DFT results

* magnesium oxide (MgO), Mg monovacancy paired with an O monovacancy (VMg–VO), charge -1, spin 1/2, about C4v symmetry: r2SCAN on HSE06 geometries total spin population on the Mg atoms 0.75 electrons, total spin population on the O atoms 0.25 electrons